crystal & symmetry & case & method & result & expt. \\
\hline
Y2AlSi2 & Immm & - & DFT (PBEsol) & net magnetic moment μ 0.00 Bohr magnetons per atom & - \\
tetragonal Mn2 Nd1 Si2(104) surface & I4/mmm, #139 & - & r2SCAN meta-GGA & surface energy σ 1.39 J/m2 & - \\
Mn$_3$NdO$_{12}$V$_4$ & Im$\bar{3}$ & neutral vacancy on the O sublattice ($\mathrm{v_{O}}$), O-rich & r2SCAN meta-GGA & formation enthalpy 5.16 eV & - \\
SrZrGeO5 & C2/c & - & r2SCAN+rVV10 & net magnetic moment μ 0.00 Bohr magnetons per atom & - \\
Mg2HgTe3 & Cmc21 & - & r2SCAN meta-GGA & cell volume per atom 34.4 A^3/atom & - \\
Pd$_4$RuTi$_3$ & P4/mmm & - & r2SCAN meta-GGA & cell volume per atom 15.0 A^3/atom & - \\
Rb2Ag2HfSe4 & C222 & - & an optimally tuned hybrid (PBE-based) & tuned SR EXX fraction 31.7 %; spread of the Wannier function used for tuning 2.61 Å² & - \\
Ge$_2$MnSc(001) surface & Pbam & - & r2SCAN meta-GGA & surface energy σ 1.13 J/m2 & - \\
CrNiRh2 & P4/mmm & (221) surface & r2SCAN meta-GGA & surface energy σ 2.33 J/m2 & - \\
ordered Cd$_{0.4}$Zn$_{0.6}$S & C2 & neutral vacancy on the Cd sublattice ($\mathrm{V_{Cd}}$), Cd-rich & r2SCAN+rVV10 & formation enthalpy 4.27 eV & - \\
Ge$_5$O$_{24}$TiZn$_{12}$(01$\bar{1}$) surface & P1 & - & r2SCAN meta-GGA & surface energy σ 1.09 J/m2 & - \\
CoIn3Al8Sb12 & P1 & (100) surface & r2SCAN+rVV10 & surface energy σ 0.79 J/m2 & - \\
HfSc$_2$Se$_4$(010) surface & Cmmm & - & DFT (PBEsol) & surface energy σ 0.48 J/m2 & - \\
beta-zinc diphosphide & - & - & DD-r2SCANH with spin-orbit coupling & DD-r2SCANH minimum direct gap minus fundamental gap 0.00 eV & - \\
Bi2OTe2 & P4/nmm & - & HSE06 hybrid DFT & theoretical E$_g$ (direct) 1.08 eV & - \\
BaCuErS$_3$(130) surface & Cmcm & - & r2SCAN+rVV10 & surface energy σ 0.66 J/m2 & - \\
HgTe$_2$Tl$_2$ & Pnma & spin polarization neglected & r2SCAN+rVV10 & theoretical energy band gap 0.94 eV & - \\
MnRh$_{36}$Sn$_{23}$ & R3 & - & r2SCAN meta-GGA & ΔH$_f$ -0.33 eV atom⁻¹ & - \\
BiPbPd$_2$(110) surface & Cm & - & r2SCAN meta-GGA & surface energy σ 0.61 J/m2 & - \\
ε1-copper germanide(021) surface & - & - & DFT (PBEsol) & work function Φ 4.64 eV & Cu3Ge (Pmmn): work function 4.47 eV (epitaxial film on sapphire, average value, Kelvin probe force microscopy) \\
AlPd$_4$Si(130) surface & Pmc2$_1$ & - & r2SCAN meta-GGA & surface energy σ 1.67 J/m2 & - \\
In16Nb15TcO48 & R3 & no spin & r2SCAN+rVV10 & ρ 5.45 g/cm3; E$_{coh}$ 5.85 eV atom⁻¹ & - \\
Ag16GeSi7S24 & P1 & - & r2SCANh & theoretical band gap with SOC 2.40 eV; ρ 4.42 g/cm3; ΔE vs. competing phases 2 meV atom⁻¹ & - \\
B2 BeCu & - & - & r2SCAN meta-GGA & incompressibility 156 GPa & - \\